Computed values

gas-phase reaction BH2(OMe) → BH3 + HCHO | ωB97M-V//PBE0-D3(BJ) (remark: not checked against measurements) | reaction enthalpy at 298 K 241.4 kJ/mol | Gibbs free energy of reaction at 298 K and 1 bar 200 kJ/mol | Gibbs free energy of reaction at 500 K and 1 bar 171 kJ/mol | Gibbs free energy of reaction at 700 K and 1 bar 143 kJ/mol
Ru(C2H5)F4 adsorbed on Ru(0001) | optB88-vdW//rev-vdW-DF2 (remark: the same calculation in rev-vdW-DF2 missed its lab check) | formation energy (reference phases: Ru(s), CH4(g), HF(g), H2(g)) 0.48 eV
(0001) surface of β-Si3N4 terminated by OH (6.0 nm⁻²) and NH (6.0 nm⁻²), etch step (*N)SiF3 + HCl(g) → *NH + SiClF3(g) (HCl breaking the last Si-N back bond; once the site has reacted with 2 HF), 1.50 nm² surface cell | transition-state theory on HSE06-D3(BJ)//r2SCAN+rVV10 (remark: r2SCAN+rVV10 missed its lab check on barriers; the reference surface relaxed to a lower form; the surface is metastable, as it has a lower form) | log10 of the reaction rate per free site in s⁻¹ from the gas phase at 1 Torr and 25 °C -8.7 | log10 of the reaction rate per free site in s⁻¹ from the gas phase at 1 Torr and 250 °C -4.1 | log10 of the reaction rate per free site in s⁻¹ from the gas phase at 1 Torr and 600 °C -1.5 | log10 k (k in s⁻¹, reaction from the adsorbed state, 25 °C) -5.6 | log10 k (k in s⁻¹, reaction from the adsorbed state, 250 °C) 2.0 | log10 k (k in s⁻¹, reaction from the adsorbed state, 600 °C) 6.1
gaseous Ga(NHMe), name: (methylamido)gallium | ωB97M-V//ωB97X-D3(BJ) | vertical IE 8.48 eV